In_Ta substitutional defect in amorphous Ni50Ta50, averaged over the different sites by r2SCAN (remark: this method missed its lab check; a learned potential made the glass; only 2 sites gave a value; sites were chosen for an easy hop of the host's atom) → ΔQ relative to Ta self-diffusion (ΔE_m − E_b, vacancy mechanism, E_b > 0 for attraction) -0.63 eV
Pd_Ta substitutional defect in amorphous Ni50Ta50, averaged over the different sites by RPBE on r²SCAN geometries (remark: the same calculation in r2SCAN missed its lab check; a learned potential made the glass; only 2 sites gave a value; sites were chosen for an easy hop of the host's atom) → ΔQ relative to Ta self-diffusion (ΔE_m − E_b, vacancy mechanism, E_b > 0 for attraction) 0.30 eV